1. Co5As (Cmmm): DFT (PBEsol) (remark: without LO-TO splitting) maximum zone-center phonon frequency (no LO-TO splitting) 293 1/cm
2. Al4PAs3 (P-4m2): DFT (PBEsol) CBM effective mass 0.30 m₀